First-principles data

Formula, Case, Theory, Forming bond–leaving group bond angle [°]
TS2 of the HF2⁻-mediated Ti-O bond cleavage with NH4⁺ in water for the TiO2 model cluster Ti(OH)3-OTi(OH)3, "3 further explicit waters, etchant at 1 mol/L, its parts already together, a path on which the metal first binds the new group; at this point: Ti-F forms", B3LYP-D4/C-PCM, 89